Calculated properties

| Crystal | Symmetry | Theory | net spin moment [μB per atom] |
|---|---|---|---|
| Hf₃TiC₄ | Pm-3m, no. 221 | r²SCAN | 0.00 |